First-principles data

## SrBi3 (space group Pm-3m)
DFT-r2SCAN results
formation energy per atom: -0.47 eV per atom

## GdRhTe (space group F$\bar{4}$3m), transition: either
HSE06 fit to orders results
mean-field magnetic transition temperature from exchange constants fitted to HSE06 energies of spin configurations: 23 K
Curie-Weiss temperature from HSE06 energy mapping: 23 K
spin-wave bandwidth (HSE06, total-energy mapping): 2 meV

## bismuth orthoborate (space group P2$_1$/c)
DFT-HSE06 results
computed bandgap energy: 4.43 eV

## AuHg$_4$I$_2$ (space group I4/mmm)
r²SCAN+rVV10 results
formation energy per atom: -0.13 eV per atom